{"compound": "rhombohedral K8Na3Tl13", "space_group": "R-3m", "system": "neutral interstitial K, pure-element reservoirs, 24-atom supercell", "method": "HSE06", "remark": "doubtful: it includes the strain energy of another functional's geometry", "defect formation enthalpy ΔHf [eV]": 1.0}
{"compound": "orthorhombic PbB4O7", "space_group": "Pmn21", "system": "substitutional P impurity at the O site (site 1 of 4), 1/28 substitution", "method": "HSE06", "computed largest eigenvalue gap in the neighborhood of the Fermi level [eV]": 1.702, "computed HOMO-LUMO energy gap ΔEHL [eV]": 1.702, "total spin moment ms of the cell [μ_B]": 1, "maximum spin magnetic moment on a single atom [μ_B]": 0.311}
{"compound": "rhombohedral PtNi3", "space_group": "R-3m", "method": "PBEsol+DMFT", "maximum dynamically screened moment of a d shell in the paramagnetic state [μ_B]": 0.329, "maximum short-time (τ = 0) d-shell moment [μ_B]": 1.057, "mass enhancement factor": 2.003}
{"compound": "ScAlTiO5", "space_group": "Cmc21", "system": "F substituting for O (site 4 of 5), 1 in 30", "method": "PBEsol", "total spin moment ms of the cell [μ_B]": 1, "maximum spin magnetic moment on a single atom [μ_B]": 0.423}
{"compound": "Ti4CO5", "space_group": "P-1", "system": "Hf substituting for Ti (next to 1 C and 5 O), 1 in 12", "method": "PBEsol+DMFT", "maximum dynamically screened moment of a d shell in the paramagnetic state [μ_B]": 0.141, "maximum short-time (τ = 0) d-shell moment [μ_B]": 1.404}
{"compound": "orthorhombic Ba2Pt3ZnSi4", "space_group": "C222", "system": "substitutional La impurity at the Ba site, 1/6 substitution", "method": "r2SCAN+SOC", "electronic DOS in a window of about ±0.4 eV centered on the Fermi energy [states/eV per atom]": 0.430}
{"compound": "monoclinic Ga3Al2As4Sb (010)", "space_group": "Cm", "system": "4.1 Å thick", "method": "HSE06", "surface energy σ [J m⁻²]": 0.5}
{"compound": "monoclinic Au2SnBi2 (010)", "space_group": "P21/m", "system": "8.6 Å thick", "method": "HSE06", "computed bandgap energy [eV]": 0.0}
{"compound": "rhombohedral BiRu3O6", "space_group": "R3", "system": "substitutional Pb impurity at the Ru site (site 2 of 3), 1/9 substitution", "method": "PBEsol", "substitution energy E_sub [eV]": -0.1}
{"compound": "tetragonal BaMgBiF", "space_group": "P4/nmm", "method": "PBEsol", "CBM effective mass [m₀]": 0.33}
{"compound": "Sc6PtSe2", "space_group": "P-62m", "system": "(10-10) surface, 12.9 Å film", "method": "MACE-MPA-0 (machine-learned potential)", "surface energy σ [J m⁻²]": 0.6}
{"compound": "cubic LiScAuAl", "space_group": "F-43m", "method": "PBEsol", "bulk modulus [GPa]": 100}
{"compound": "Sn4PbHgSe6", "space_group": "C2/m", "method": "r2SCAN", "ΔEf [eV per atom]": -0.4}
{"compound": "orthorhombic Y2SSe2 (010)", "space_group": "Immm", "system": "11.2 Å thick", "method": "r2SCAN", "ionization potential (IP) [eV]": 5.7}
{"compound": "Cs2AgAuTe2", "space_group": "P-6m2", "method": "HSE06", "computed largest eigenvalue gap in the neighborhood of the Fermi level [eV]": 0.231, "computed HOMO-LUMO energy gap ΔEHL [eV]": 0.231}
{"compound": "monoclinic CuWO4 (001)", "space_group": "P21/c", "system": "10.5 Å thick", "method": "HSE06", "remark": "not the ground state; doubtful: two programs disagree under PBEsol", "computed bandgap energy [eV]": 3.3, "expt.": "CuWO4 (phase not stated): band gap = 2.3 eV (approximate, n-type)"}
{"compound": "orthorhombic Na3Ca2BiO6", "space_group": "Fddd", "system": "neutral Ca vacancy, simulation box of 24 atoms", "method": "HSE06", "computed largest eigenvalue gap in the neighborhood of the Fermi level [eV]": 2.622, "computed HOMO-LUMO energy gap ΔEHL [eV]": 0.495, "total spin moment ms of the cell [μ_B]": 2, "maximum spin magnetic moment on a single atom [μ_B]": 0.552}
{"compound": "orthorhombic WCrO4", "space_group": "Cmmm", "method": "PBEsol+DMFT", "remark": "not the ground state", "maximum dynamically screened moment of a d shell in the paramagnetic state [μ_B]": 2.946, "maximum short-time (τ = 0) d-shell moment [μ_B]": 3.105}
{"compound": "tetragonal Ba2MgAl3Ge4", "space_group": "P-4m2", "system": "neutral Ge vacancy (site 2 of 3), pure-element reservoirs, 30-atom supercell", "method": "HSE06", "remark": "doubtful: it includes the strain energy of another functional's geometry", "defect formation enthalpy ΔHf [eV]": 0.6}
{"compound": "In2MnZr2S6", "space_group": "C2/m", "system": "(010) surface, 10.9 Å film", "method": "AM05", "remark": "not the ground state", "electron affinity [eV]": 4.2}
{"compound": "tetragonal V4MoIr5 (110)", "space_group": "P4/mmm", "system": "7.7 Å thick", "method": "r2SCAN", "WF [eV]": 4.9}
{"compound": "ZnSe", "system": "substitutional Ge impurity at the Se site, 1/16 substitution", "method": "PBEsol", "remark": "doubtful: the moment doesn't fit the electron count, so bands are partly filled on this k-mesh", "total spin moment ms of the cell [μ_B]": 0.889, "maximum spin magnetic moment on a single atom [μ_B]": 0.187}
{"compound": "AlSb", "system": "substitutional Pb impurity at the Al site, 1/27 substitution", "method": "DD-r2SCANH", "remark": "doubtful: the k-mesh, or the interpolation on it, may be too coarse", "computed largest eigenvalue gap in the neighborhood of the Fermi level [eV]": 0.336, "total spin moment ms of the cell [μ_B]": 1, "maximum spin magnetic moment on a single atom [μ_B]": 0.088, "expt.": "undoped AlSb (zincblende, F-43m): band gap = 1.62 eV"}
{"compound": "tetragonal BaWO4", "system": "substitutional Re impurity at the W site, 1/4 substitution", "method": "HSE06", "computed largest eigenvalue gap in the neighborhood of the Fermi level [eV]": 3.043, "computed HOMO-LUMO energy gap ΔEHL [eV]": 2.017, "total spin moment ms of the cell [μ_B]": 1, "maximum spin magnetic moment on a single atom [μ_B]": 0.702}
{"compound": "rhombohedral Ag3TeSe3F", "space_group": "R3m", "method": "r2SCAN", "volume [A^3/atom]": 27}
{"compound": "tetragonal Y3PdZn2 (110)", "space_group": "P4/mmm", "system": "9.9 Å thick", "method": "PBEsol", "electronic DOS in a window of about ±0.2 eV centered on the Fermi energy [states/eV per atom]": 0.835}
{"compound": "hexagonal Bi2Si3O9", "space_group": "P63/m", "system": "substitutional Cr impurity at the Bi site, 1/4 substitution", "method": "r2SCAN", "total spin moment ms of the cell [μ_B]": 3, "maximum spin magnetic moment on a single atom [μ_B]": 2.477}
{"compound": "cubic CrPd3", "space_group": "Pm-3m", "method": "MACE-MPA-0 (machine-learned potential)", "volume [A^3/atom]": 15}
{"compound": "orthorhombic Fe5PtPdNi3 (010)", "space_group": "Amm2", "system": "7.2 Å thick", "method": "r2SCAN", "magnetic moment [μB per atom]": 1.8}
{"compound": "hexagonal SrNi2Al9", "space_group": "P6/mmm", "system": "neutral Ni vacancy, pure-element reservoirs, 24-atom supercell", "method": "PBEsol", "defect formation enthalpy ΔHf [eV]": 1.9}
{"compound": "orthorhombic CaV2O5", "space_group": "Pmmn", "method": "mBEEF", "maximum spin magnetic moment on a single atom [μ_B]": 1.040}
{"compound": "La2BiO5", "space_group": "P1", "method": "PBEsol0", "computed largest eigenvalue gap in the neighborhood of the Fermi level [eV]": 2.780, "computed HOMO-LUMO energy gap ΔEHL [eV]": 2.780}